Simulation summary

monoclinic HfO2 (P21/c), Ca_Hf–Si_Hf complex, defect charge -1, electron spin 1/2, point symmetry ~C1 by DFT-HSE06 (remark: this charge is never the stable one) → total calcium spin population 0.00 electrons, total hafnium spin population -0.02 electrons, total oxygen spin population 1.02 electrons, total silicon spin population 0.00 electrons